DFT results

α-cristobalite SiO2(101) surface with 4.9 single silanol groups per nm², C atom (bonded to H and 3 C; one of 3 alike) of intact adsorbed Al(iBu)3, surface coverage 0.61 nm⁻²
functional: HSE06 ΔSCF on r²SCAN+rVV10 geometries
remark: not checked against measurements
core-level C 1s binding-energy shift (relative to C bonded to H and 3 C in gaseous Al(iBu)3): -0.57 eV